compound & space group & theory & average distance from Pd to its 10 nearest neighbors [Å] \\
\hline
CoPd3Ge2Si2 & Pm & GGA-PBE & 2.706 \\
monoclinic Ni5Pd2CoSi8 & Pm, No. 6 & r²SCAN & 2.583 \\